At the r2SCAN level, ordered CaNi2As1.5P0.5 [#115] (remark: metallic, and in good metals electrons carry most of the heat) shows a ratio of bulk modulus to shear modulus of 2.67, a v_l of 5.29 km/s, a transverse speed of sound of 2.64 km/s, a mean sound velocity v_m of 2.96 km/s, a Debye temp. of 352 K and a κ_min of 0.94 W m⁻¹ K⁻¹.